Simulation summary

Calculations on Rb2AmCl6 (space group I4/m, tetragonal) with HSE06 yield a calculated direct band gap of 1.84 eV.
Calculations on BaZn4Sn12 (space group Im-3, cubic) with r2SCAN yield a Ba 5d contribution to N(E_F) in states per eV per Ba atom of 0.17, a Zn 3d contribution to N(E_F) in states per eV per Zn atom of 0.014, a Sn 5s contribution to N(E_F) in states per eV per Sn atom of 0.061 and a Sn 5p contribution to N(E_F) in states per eV per Sn atom of 0.45.
Calculations on BaTmCo4O7 (space group P1, triclinic) with r2SCAN+U yield a minimum Co–O interatomic distance of 1.84 Å, a minimum Tm–O interatomic distance of 2.18 Å and a minimum Ba–O interatomic distance of 2.74 Å.
With r2SCAN, we obtain for Sc4NiAl3 (space group P4/mmm, tetragonal) a bandwidth of hyperbolic dispersion of 0.00 eV and an average interband ε₂ between 800 and 2500 nm of 27.
With r2SCAN, we obtain for Sc2AsO2 (space group I4/mmm, tetragonal) an avg. Bader vol. (As) of 33.4 Å³, an avg. Bader vol. (Sc) of 9.7 Å³ and an avg. Bader vol. (O) of 11.5 Å³.
With r2SCAN, we obtain for Ni3Ir2Cu (space group Fddd, orthorhombic) a magnetic moment on the iridium atom of 0.40 Bohr magnetons and a magnetic moment on the copper atom of 0.10 Bohr magnetons.
Calculations on YZnInTe3 (space group Cmcm, orthorhombic) with r2SCAN+rVV10 yield a m_e* along a of 0.40 m₀, an effective electron mass in the b direction of 0.41 m₀ and a conduction-band effective mass along c of 0.78 m₀.
Calculations on InCrSn2Cl8 (space group P-1) with r2SCAN+U+rVV10 yield a ΔH_f of -1.18 eV/atom.
With r2SCAN, we obtain for YCu2Al (space group R-3m, rhombohedral) an interband ε_2 at 3 eV of 5.9 and an interband ε_2 at 5 eV of 8.3.
With r2SCAN, we obtain for DyCr2Ge2 (space group I4/mmm, tetragonal) a maximum ρλ over the transport axes of 25.9 ×10⁻¹⁶ Ω m².
Calculations on La2Ag3ZnGa4 (space group P-4m2, tetragonal) with r2SCAN yield a real part ε_1 of the complex permittivity for 633 nm light of -5.5 and an ε_2 at 633 nm of 17.
With HSE06, we obtain for RaCe2VO5 (space group Immm, orthorhombic) a calculated band-gap energy of 1.25 eV.